First-principles data

* solid AlBi(tBu)3(Et)3, molecular crystal, space group P21/c, Z = 4 in the primitive cell: rev-vdW-DF2 average Al-C bond distance 2.038 Å, average Bi-C bond distance 2.279 Å, average Al-Bi bond distance 2.941 Å, shortest intermolecular C···H distance 2.76 Å, closest intermolecular H···H contact 2.23 Å, closest intermolecular C···C contact 3.72 Å